Simulation summary

Crystal & Symmetry & Method & Result \\
\hline
AgSnAsSe$_3$ & P2$_1$/m, no. 11 & r2SCAN+rVV10 & layer exfoliation energy 33.9 meV/Å²; E$_{exf}$ per atom 102 meV per atom; interlayer binding energy without relaxation of the isolated layer 46.3 meV/Å²; work function of the layer 4.99 eV; geometric thickness of one layer (without vdW radii) 6.97 angstrom \\
ZrSe$_2$ (zirconium diselenide) & P$\bar{3}$m1, no. 164 & r2SCAN+rVV10 & layer exfoliation energy 18.9 meV/Å²; E$_{exf}$ per atom 78 meV per atom; ionization potential (IP) of the isolated layer 5.98 eV; electron affinity of an isolated layer 5.15 eV \\
BaCaCuGa & R3m & r2SCAN+rVV10 & layer exfoliation energy 34.9 meV/Å²; E$_{exf}$ per atom 144 meV per atom; N(E$_F$) of the monolayer 0.39 per eV per atom; work function difference ΔΦ between the two faces of the monolayer 0.14 eV; geometric thickness of one layer (without vdW radii) 3.83 angstrom \\
FeTe (iron telluride) & Cmme, no. 67 & r2SCAN+rVV10 & layer exfoliation energy 20.8 meV/Å²; E$_{exf}$ per atom 84 meV per atom; ionization potential (IP) of the isolated layer 4.60 eV; electron affinity of an isolated layer 3.99 eV \\
InPS4 & C2/m & r2SCAN+rVV10 & layer exfoliation energy 15.9 meV/Å²; E$_{exf}$ per atom 60 meV per atom; ionization potential (IP) of the isolated layer 6.44 eV; electron affinity of an isolated layer 4.50 eV \\
MnS$_2$ (manganese disulfide) & C2/m, no. 12 & r2SCAN+rVV10 & layer exfoliation energy 19.1 meV/Å²; E$_{exf}$ per atom 61 meV per atom; exfoliation energy from a more stable stacking 19.5 meV/Å²; ionization potential (IP) of the isolated layer 5.95 eV; electron affinity of an isolated layer 5.32 eV \\
TaVTe$_4$ & P2/m, no. 10 & r2SCAN+rVV10 & layer exfoliation energy 20.9 meV/Å²; E$_{exf}$ per atom 82 meV per atom; exfoliation energy from a more stable stacking 21.5 meV/Å²; work function of the layer 4.85 eV; geometric thickness of one layer (without vdW radii) 3.55 angstrom \\
Sc$_3$C$_2$ & R$\bar{3}$m, no. 166 & r2SCAN+rVV10 & layer exfoliation energy 100.5 meV/Å²; E$_{exf}$ per atom 196 meV per atom; exfoliation energy from a more stable stacking 105.1 meV/Å²; N(E$_F$) of the monolayer 0.55 per eV per atom; work function of the layer 3.93 eV \\